Calculated properties

HSE06, on the structure from r²SCAN predicts that Ti(SeO3)2 (P21/c) has a high-frequency dielectric constant (HSE06) of 4.01.

HSE06, on the structure from r²SCAN gives HfGeO4 (I41/a) a high-frequency dielectric constant (HSE06) of 4.12.

HSE06, on the structure from r²SCAN+rVV10 predicts that orthorhombic magnesium metaborate (MgB2O4) (Pbcn) has a high-frequency dielectric constant (HSE06) of 2.62.

HSE06, on the structure from r²SCANh gives huanzalaite (magnesium tungstate) a high-frequency dielectric constant (HSE06) of 3.91.

HSE06, on the structure from r²SCAN+rVV10 gives chalcopyrite CuBSe2 a high-frequency dielectric constant (HSE06) of 7.82.

HSE06, on the structure from r²SCAN predicts that trigonal AlGeP (P3m1) has a high-frequency dielectric constant (HSE06) of 9.44.

HSE06, on the structure from r²SCAN predicts that monoclinic CsSb2F7 (C2/c) has a high-frequency dielectric constant (HSE06) of 2.46.

HSE06, on the structure from r²SCAN gives cubic scandium oxide a high-frequency dielectric constant (HSE06) of 3.91. In experiments on Sc2O3 (Ia-3), the electronic permittivity is 4 (from n squared).

HSE06, on the structure from r²SCAN+rVV10 predicts that hexagonal MoW7Se16 (P-6m2) has a high-frequency dielectric constant (HSE06) of 11.49.

HSE06, on the structure from r²SCAN+rVV10 gives cubic zinc telluride a high-frequency dielectric constant (HSE06) of 7.33. As measured, it has an electronic permittivity of 7.28 (sphalerite).